DFT results

crystal, space group, theory, result
FeBa2F6, Cmce, r²SCAN+U, n-type DOS effective mass 17 m0; 300 K effective density of conduction-band states N_C 1.7e+21 cm⁻³; separation between the lowest conduction band and the next one of the same spin 0.00 eV; opposite-spin CB edge relative to the overall CB minimum 0.09 eV; m_dh* 26 m0; valence-band effective DOS at room temperature 3.3e+21 cm⁻³
beta-trizinc diphosphate, -, DFT (r2SCAN), n-type DOS effective mass 0.43 m0; 300 K effective density of conduction-band states N_C 7e+18 cm⁻³; E_CB2 − E_CB1 2.09 eV; m_h* 6.6 m0; m_dh* 8.9 m0; valence-band effective DOS at room temperature 6.6e+20 cm⁻³
NiCoMo2, Pmmm, DFT (r2SCAN), volume-normalized absorption cross section of a small nanosphere in water (400–700 nm) 8.6 μm²/μm³; volume-normalized absorption cross section of a small nanosphere in water (700–1350 nm) 3.1 μm²/μm³
V3GaNiSe8, R3m, DFT (r2SCAN), absolute value of the nuclear quadrupole coupling constant of gallium 1.38 MHz; highest NQR transition frequency for Ga 0.692 MHz; V-site V_zz -1.76 ×10²¹ V/m²; V quadrupolar asymmetry parameter η_Q 0.86; absolute value of the nuclear quadrupole coupling constant of vanadium 2.21 MHz; highest NQR transition frequency for V 0.437 MHz
Ga3Ir4HfY2, P-4m2, DFT (r2SCAN), reflectivity at 450 nm 52 %; reflectivity at 550 nm 46 %; reflectivity at 633 nm 49 %; reflectivity at 650 nm 50 %
CaNa3B5O10, P-1, r²SCAN+SOC, SOC-induced valence-band spin splitting 0.00 meV; valence-band linear Rashba/Dresselhaus spin-splitting coefficient 0.00 eV Å; conduction-band spin splitting 0.00 meV; spin-splitting coefficient α_CB 0.00 eV Å
NBrCl, P-1, r²SCAN+rVV10 shifted to the HSE06 gap, energy at which direct absorption first reaches 1 per micrometre 3.51 eV; calculated absorption threshold measured from the band-gap energy 0.47 eV; energy at which direct absorption first reaches 10 per micrometre 3.81 eV; direct optical absorption coefficient α at λ = 589 nm 0.00 per μm; ideal solar conversion efficiency of a 0.5 micron thick PV cell without phonon-assisted absorption 1.4 %
CsTlPaCl6, P-31c, hybrid DFT (HSE06), calculated VBM–CBM gap 2.99 eV
TaCrSi4, C2/m, DFT (r2SCAN), single-crystal elastic constant C46 4.4 GPa
triclinic hilgardite (Ca2B5O9Cl·H2O), P1, DFT (r2SCAN), ratio of bulk to shear moduli (K/G) 1.70; P-wave velocity V_P 7.67 km/s; v_t 4.40 km/s; average sound velocity 4.89 km/s; Debye temperature (Θ_D) 670 K; minimum lattice contribution to the thermal conductivity 1.9 W/m-K
C10H6Cd2O10, C2/c, r²SCAN+rVV10, ⟨V_Bader⟩(Cd) 14.3 Å³; ⟨V_Bader⟩(H) 2.9 Å³; ⟨V_Bader⟩(C) 7.7 Å³; ⟨V_Bader⟩(O) 15.3 Å³
C16H18ClNO2S, P-1, r²SCAN+rVV10, heat of formation -0.12 eV/atom
Co2VTi, P4/mmm, DFT (r2SCAN), average net Bader charge per Ti atom 1.33 e; average net Bader charge per V atom 0.88 e; average net Bader charge per Co atom -1.10 e
LaK2P2S7, P2_1/c, hybrid DFT (HSE06), calculated VBM–CBM gap 3.38 eV
Cu3AgF9, P2_1/m, DFT (r2SCAN), minimum Cu–F interatomic distance 1.85 Å; minimum Ag–F interatomic distance 2.41 Å
In3Ir2Sr4, C2/m, DFT (r2SCAN), average net Bader charge per Sr atom 1.23 e; average net Bader charge per Ir atom -1.71 e; average net Bader charge per In atom -0.50 e
Rb2TaBr4Cl2, C2/m, hybrid DFT (HSE06), maximum absolute local magnetic moment on Ta (atomic-sphere integration) 0.54 μB
UY3Cs4Te8, R-3m, r²SCAN+rVV10, absolute difference between majority- and minority-spin VBM energies 1.30 eV; energy separation between the spin-up and spin-down conduction band minima 0.09 eV
CdBiTlCl6, P-31c, r²SCAN+rVV10, Tl 6s electron count per atom (filled states) 2.0; occupied Tl 6s band centre relative to the VBM -2.83 eV; Tl 6p electron count per atom (filled states) 0.7; Bi 6s electron count per atom (filled states) 2.0; occupied Bi 6s band centre relative to the VBM -9.14 eV; Bi 6p electron count per atom (filled states) 1.8
InCa3Sb3, Pnma, r²SCAN+rVV10, energy above the convex hull 0.0 meV per atom; cohesive energy of the solid 3.53 eV/atom; volumetric mass density 4.67 g/cm³; formation energy per atom including spin-orbit coupling -1.004 eV/atom
RhBi2S4Cl, C2/m, r²SCAN+SOC, r2SCAN E_g w/ SOC 0.61 eV
AgZr2HfN, P4/mmm, DFT (r2SCAN), CIE 1976 lightness 76; a* (CIELAB colour) 2; b* (CIELAB color) -1; chroma in the CIE L*a*b* colour space 2
In3ZnNb12, Pmmm, DFT (r2SCAN), spectral extent of optical hyperbolicity 0.00 eV; average interband ε₂ between 800 and 2500 nm 48
FeSr2GeO6, Fm-3m, hybrid DFT (HSE06), calculated spin-resolved band gap (one channel) 2.93 eV